DFT results

We ran r2SCAN meta-GGA on an O atom (bonded to 1 In and 2 Zn; 3.27 Å from the defect) at an O vacancy (charge +2; the missing O was bonded to 2 In, 1 Ga and 1 Zn; nearest metals Zn at 2.2 Å, In at 2.3 Å, In at 2.3 Å, Ga at 2.9 Å and Ga at 3.2 Å) in amorphous oxide with a metal composition of In:Ga:Zn = 1:3:2 (remark: such values missed their lab check; a learned potential made the glass) and found that its quadrupole coupling C_Q of ¹⁷O is 5.98 MHz and its field-gradient asymmetry η is 0.50.
We ran LAK on r2SCAN geometries on an O atom (bonded to 1 Ga and 2 Zn; 3.08 Å from the defect) at an O vacancy (charge +2; the missing O was bonded to 3 Zn; nearest metals Zn at 1.8 Å, Zn at 1.9 Å, Ga at 3.0 Å, Ga at 3.1 Å and Ga at 3.2 Å) in amorphous oxide of Ga and Zn in the atomic ratio 1:2 (remark: such values missed their lab check; a learned potential made the glass; includes a lasting rearrangement of the glass) and found that its quadrupole coupling C_Q of ¹⁷O is 3.72 MHz.
We ran r2SCAN meta-GGA on an O atom (bonded to 4 Zn; 2.61 Å from the defect) at an O vacancy holding one H (charge -1; as H on metal; the missing O was bonded to 1 In and 3 Zn; nearest metals In at 1.6 Å, Zn at 2.0 Å, Zn at 2.0 Å, Zn at 2.2 Å and Zn at 3.1 Å) in amorphous In-Ga-Zn oxide (In:Ga:Zn = 2:1:3) (remark: such values missed their lab check; a learned potential made the glass; it may ionize in a larger cell; metals trap two of the electrons, and in HSE06 such forms are almost never as stable as charge +1) and found that its quadrupole coupling C_Q of ¹⁷O is 1.82 MHz and its field-gradient asymmetry η is 0.44.
When an O atom (bonded to 3 Ga at 1.86 to 1.93 Å) in amorphous oxide with a metal composition of In:Ga:Zn = 2:3:1 (quenched structure 7, no defects) is calculated with r2SCAN with semicore states (remark: such values missed their lab check; a learned potential made the glass), the quadrupole coupling C_Q of ¹⁷O is 4.91 MHz.
We ran r2SCAN meta-GGA on an O atom (bonded to 2 In, 1 Ga and 1 Zn; 3.98 Å from the defect) at interstitial H (charge +1; as a hydroxyl; nearest metals Zn at 2.3 Å, Zn at 2.6 Å, In at 2.7 Å, Ga at 2.7 Å and Zn at 2.7 Å) in a-InGaZnO4 obtained at a quenching rate of 270 K ps⁻¹ (remark: such values missed their lab check; a learned potential made the glass) and found that its quadrupole coupling C_Q of ¹⁷O is -2.02 MHz and its field-gradient asymmetry η is 0.51.
When an O atom (bonded to 3 In and 1 Zn at 2.13 to 2.30 Å) in amorphous oxide of In and Zn in the atomic ratio 2:1 (quenched structure 3, no defects) is calculated with r2SCAN with semicore states (remark: such values missed their lab check; a learned potential made the glass), the quadrupole coupling C_Q of ¹⁷O is 2.61 MHz.
When an O atom (bonded to 3 In and 1 Zn at 2.01 to 2.36 Å) in amorphous oxide of In and Zn in the atomic ratio 5:1 (quenched structure 5, no defects) is calculated with LAK on r2SCAN geometries (remark: such values missed their lab check; a learned potential made the glass), the quadrupole coupling C_Q of ¹⁷O is 1.52 MHz.
When an O atom (bonded to 1 In and 3 Zn; 2.62 Å from the defect) at interstitial H (charge -1; as H on metal; nearest metals Zn at 1.6 Å, In at 1.9 Å, In at 2.3 Å, Zn at 3.0 Å and Zn at 3.5 Å) in amorphous oxide with a metal composition of In:Ga:Zn = 3:1:1 is calculated with HSE06 on r2SCAN geometries (remark: such values missed their lab check; a learned potential made the glass; usually not the lowest form at this charge), the quadrupole coupling C_Q of ¹⁷O is 0.64 MHz.
When an O atom (bonded to 1 In and 2 Ga; 2.38 Å from the defect) at an O vacancy holding one H (charge -1; as H on metal; the missing O was bonded to 1 In and 2 Ga; nearest metals Ga at 1.7 Å, In at 1.8 Å, Ga at 2.2 Å, Ga at 3.2 Å and Ga at 3.3 Å) in amorphous oxide of In and Ga in the atomic ratio 1:5 is calculated with HSE06 on r2SCAN geometries (remark: such values missed their lab check; a learned potential made the glass; metals trap two of the electrons, and in HSE06 such forms are almost never as stable as charge +1), the quadrupole coupling C_Q of ¹⁷O is 5.30 MHz.
We ran LAK on r2SCAN geometries on an O atom (bonded to 3 Ga; 3.22 Å from the defect) at interstitial H (charge -1; as a hydroxyl; nearest metals Zn at 2.4 Å, Ga at 2.5 Å, Ga at 2.6 Å, Zn at 2.7 Å and Ga at 3.0 Å) in amorphous oxide of Ga and Zn in the atomic ratio 1:1 (remark: such values missed their lab check; a learned potential made the glass; metals trap two of the electrons; includes a lasting rearrangement of the glass) and found that its quadrupole coupling C_Q of ¹⁷O is 4.23 MHz.
We ran LAK on r2SCAN geometries on an O atom (bonded to 3 In and 1 Ga; 2.75 Å from the defect) at an O vacancy with one H 3.6 Å away (charge -1; as H on metal; the missing O was bonded to 3 In and 1 Ga; the metals nearest to the vacant site are Ga at 1.3 Å, In at 1.7 Å, In at 2.6 Å, In at 2.6 Å and In at 3.7 Å) in amorphous oxide of In and Ga in the atomic ratio 3:1 (remark: such values missed their lab check; a learned potential made the glass; metals trap two of the electrons, and in HSE06 such forms are almost never as stable as charge +1) and found that its quadrupole coupling C_Q of ¹⁷O is 3.18 MHz.
We ran LAK on r2SCAN geometries on an O atom (bonded to 4 In at 2.08 to 2.35 Å) in amorphous oxide of In and Zn in the atomic ratio 1:2 (quenched structure 5, no defects) (remark: such values missed their lab check; a learned potential made the glass) and found that its quadrupole coupling C_Q of ¹⁷O is -2.06 MHz.
We ran r2SCAN with semicore states on an O atom (bonded to 1 Ga and 2 Zn at 1.84 to 1.95 Å) in amorphous oxide of Ga and Zn in the atomic ratio 1:5 (quenched structure 4, no defects) (remark: such values missed their lab check; a learned potential made the glass) and found that its quadrupole coupling C_Q of ¹⁷O is 5.27 MHz.
When an O atom (bonded to 1 In and 3 Zn at 1.98 to 2.15 Å) in amorphous In-Ga-Zn oxide (In:Ga:Zn = 1:3:6) (defect-free, quenched sample 8) is calculated with r2SCAN with semicore states (remark: such values missed their lab check; a learned potential made the glass), the quadrupole coupling C_Q of ¹⁷O is 1.87 MHz.
When an O atom (bonded to 4 In; 2.82 Å from the defect) at an O vacancy with two H 2.1 and 4.1 Å away (charge +2; as one H on metal and a hydroxyl; the missing O was bonded to 1 In and 2 Ga; the metals nearest to the vacant site are Ga at 2.4 Å, In at 2.5 Å, Ga at 2.6 Å, In at 3.2 Å and In at 3.3 Å) in amorphous oxide with a metal composition of In:Ga:Zn = 3:2:1 is calculated with HSE06 on r2SCAN geometries (remark: such values missed their lab check; a learned potential made the glass), the quadrupole coupling C_Q of ¹⁷O is 3.25 MHz.
When an O atom (bonded to 3 Ga at 1.88 to 1.93 Å) in amorphous oxide of In and Ga in the atomic ratio 1:1 (quenched structure 7, no defects) is calculated with LAK on r2SCAN geometries (remark: such values missed their lab check; a learned potential made the glass), the quadrupole coupling C_Q of ¹⁷O is 4.70 MHz.
We ran r2SCAN with semicore states on an O atom (bonded to 2 Ga and 1 Zn at 1.80 to 2.15 Å) in amorphous oxide of Ga and Zn in the atomic ratio 5:1 (quenched structure 6, no defects) (remark: such values missed their lab check; a learned potential made the glass) and found that its quadrupole coupling C_Q of ¹⁷O is 5.73 MHz.
When an O atom (bonded to 3 Ga; 3.71 Å from the defect) at an O vacancy holding two H (charge +2; as one H on metal and a hydroxyl; the missing O was bonded to 3 Ga; nearest metals Ga at 1.9 Å, Ga at 2.3 Å, Ga at 2.5 Å, Ga at 2.7 Å and Ga at 2.9 Å) in Ga2O3 in the amorphous phase is calculated with r2SCAN meta-GGA (remark: such values missed their lab check; a learned potential made the glass; the sign means little, as η is near 1), the quadrupole coupling C_Q of ¹⁷O is 4.52 MHz and the field-gradient asymmetry η is 0.97.
When an O atom (bonded to 1 In and 2 Ga at 1.89 to 2.13 Å) in amorphous oxide of In and Ga in the atomic ratio 2:1 (quenched structure 6, no defects) is calculated with LAK on r2SCAN geometries (remark: such values missed their lab check; a learned potential made the glass), the quadrupole coupling C_Q of ¹⁷O is 4.52 MHz.
When an O atom (bonded to 2 In, 1 Ga and 1 Zn; 2.46 Å from the defect) at an O vacancy (charge 0; the missing O was bonded to 1 In, 1 Ga and 2 Zn; nearest metals Zn at 1.8 Å, In at 1.9 Å, Zn at 1.9 Å, Ga at 2.5 Å and Zn at 3.4 Å) in amorphous oxide with a metal composition of In:Ga:Zn = 1:1:2 is calculated with r2SCAN meta-GGA (remark: such values missed their lab check; a learned potential made the glass; the sign means little, as η is near 1), the quadrupole coupling C_Q of ¹⁷O is 3.12 MHz and the field-gradient asymmetry η is 0.94.
We ran r2SCAN meta-GGA on an O atom (bonded to 1 In and 2 Ga; 3.43 Å from the defect) at an O vacancy with one H 2.6 Å away (charge -1; as H on metal; the missing O was bonded to 1 In and 2 Ga; the metals nearest to the vacant site are Ga at 1.4 Å, In at 1.9 Å, Ga at 2.1 Å, Zn at 3.1 Å and Ga at 3.4 Å) in amorphous oxide with a metal composition of In:Ga:Zn = 1:4:1 (remark: such values missed their lab check; a learned potential made the glass; metals trap two of the electrons, and in HSE06 such forms are almost never as stable as charge +1) and found that its quadrupole coupling C_Q of ¹⁷O is 5.28 MHz and its field-gradient asymmetry η is 0.59.
We ran LAK on r2SCAN geometries on an O atom (bonded to 2 In and 2 Ga at 1.87 to 2.51 Å) in amorphous oxide of In and Ga in the atomic ratio 1:2 (quenched structure 5, no defects) (remark: such values missed their lab check; a learned potential made the glass) and found that its quadrupole coupling C_Q of ¹⁷O is 4.38 MHz.
When an O atom (bonded to 2 Ga and 1 Zn; 2.65 Å from the defect) at interstitial H (charge +1; as a hydroxyl; nearest metals Ga at 2.4 Å, Zn at 2.5 Å, Ga at 2.6 Å, Ga at 3.0 Å and Ga at 3.1 Å) in amorphous oxide of Ga and Zn in the atomic ratio 2:1 is calculated with HSE06 on r2SCAN geometries (remark: such values missed their lab check; a learned potential made the glass), the quadrupole coupling C_Q of ¹⁷O is 6.14 MHz.
When an O atom (bonded to 4 In; 3.28 Å from the defect) at an O vacancy (charge +2; the missing O was bonded to 4 In; nearest metals In at 2.3 Å, In at 2.5 Å, In at 2.5 Å, In at 2.7 Å and In at 3.7 Å) in In2O3 in the amorphous phase is calculated with LAK on r2SCAN geometries (remark: such values missed their lab check; a learned potential made the glass; the sign means little, as η is near 1), the quadrupole coupling C_Q of ¹⁷O is -2.98 MHz.
We ran LAK on r2SCAN geometries on an O atom (bonded to 1 In, 1 Ga and 2 Zn; 3.54 Å from the defect) at an O vacancy with one H 3.3 Å away (charge -1; as H on metal; the missing O was bonded to 2 In and 2 Zn; the metals nearest to the vacant site are In at 1.6 Å, Zn at 1.8 Å, Zn at 2.0 Å, Zn at 2.3 Å and Zn at 3.6 Å) in amorphous oxide with a metal composition of In:Ga:Zn = 5:1:6 (remark: such values missed their lab check; a learned potential made the glass; it may ionize in a larger cell; metals trap two of the electrons, and in HSE06 such forms are almost never as stable as charge +1) and found that its quadrupole coupling C_Q of ¹⁷O is 1.58 MHz.
When an O atom (bonded to 2 In and 1 Ga; to 3 In and 1 Ga without the defect; 3.39 Å from the defect) at an O vacancy with one H 4.0 Å away (charge -1; as H on metal; the missing O was bonded to 4 In; the metals nearest to the vacant site are In at 1.7 Å, In at 1.9 Å, In at 2.0 Å, Zn at 3.7 Å and Ga at 3.8 Å) in amorphous In-Ga-Zn oxide (In:Ga:Zn = 4:1:1) is calculated with r2SCAN meta-GGA (remark: such values missed their lab check; a learned potential made the glass; metals trap two of the electrons, and in HSE06 such forms are almost never as stable as charge +1; the sign means little, as η is near 1), the quadrupole coupling C_Q of ¹⁷O is -3.72 MHz and the field-gradient asymmetry η is 0.97.
When an O atom (bonded to 3 In and 1 Ga; 2.77 Å from the defect) at an O vacancy (charge 0; the missing O was bonded to 3 In and 1 Zn; nearest metals In at 1.8 Å, Zn at 2.1 Å, In at 2.3 Å, In at 2.3 Å and Ga at 3.3 Å) in amorphous oxide with a metal composition of In:Ga:Zn = 2:1:1 is calculated with r2SCAN meta-GGA (remark: such values missed their lab check; a learned potential made the glass), the quadrupole coupling C_Q of ¹⁷O is -2.97 MHz and the field-gradient asymmetry η is 0.73.